LDA predicts that CSe₂ in #136 has a calculated smallest direct gap of 1.919 eV.
HSE06+D3(BJ) gives C₁₂H₁₂N₂Te₂ in #2 a calculated smallest direct gap of 2.147 eV and a hole mass (harmonic mean over directions) of 1.312 m_e.
DSH gives C₆H₄Br₂O₂Te in #7 a calculated smallest direct gap of 4.560 eV.
HSE06 gives half-Heusler TiPtGe in F-43m (-1.2% biaxial strain in the (110) plane) a calculated smallest direct gap of 2.526 eV, a hole mass (harmonic mean over directions) of 0.657 m_e, an energy relative to the unstrained cell of 4.935 meV/atom and a mean in-plane stress, positive in tension of -3.875 GPa.
B3LYP predicts that CsSrP in #129 (lattice parameters set to CsCaP values) has a calculated smallest direct gap of 2.596 eV.
HSE06 predicts that Al₂PAs in #166 (lattice parameters set to Ga₂PAs values) has a calculated smallest direct gap of 1.234 eV.
r2SCAN+D3(BJ) gives ZrPtSSe₃ in #6 a calculated smallest direct gap of 0.711 eV.
r2SCANh gives Li₃AgLu₄Se₈ in #164 a calculated smallest direct gap of 2.272 eV and a median energy of the optical transitions of 6.335 eV.
HSEsol gives KBiCl₆ in #166 a calculated smallest direct gap of 1.843 eV.
r2SCAN gives Pb3Hg5Se8 in P3m1 (remark: doubtful: the gap is so narrow that the bands may be crossed or inverted) a calculated smallest direct gap of 0.090 eV.
r2SCAN predicts that Mg₂ZrTiO₆ in #146 (+1.2% equibiaxial strain in (112̄0)) has a calculated smallest direct gap of 3.970 eV.
GW (G0W0 from HSE06) predicts that CaSnC₂O₆ in #148 (+1.5% equibiaxial strain in (0001)) has a calculated smallest direct gap of 6.171 eV.
PBEsol gives zinc-blende ZnSe in F-43m (started as R3m) a calculated smallest direct gap of 1.238 eV. Measurements on it find a band gap of 2.67 eV (cubic, 300 K).
HSE06 predicts that BeCu₂TiSe₄ in #121 has a calculated smallest direct gap of 1.815 eV.
HSE06 gives SrO₂ in #15 a calculated smallest direct gap of 5.407 eV.
TASK gives GaBSi₄P₂ in #82 a calculated smallest direct gap of 0.690 eV.